Simulation summary

BaCo₂P₂O₈ (P2₁/c) was studied in r2SCAN+U, where its elastic tensor component C44 equals 30.2 GPa, its elastic tensor component C55 equals 30.2 GPa, its elastic tensor component C66 equals 32.8 GPa, its elastic tensor component C15 equals -10.5 GPa, its elastic tensor component C25 equals -8.4 GPa and its elastic tensor component C35 equals 3.5 GPa.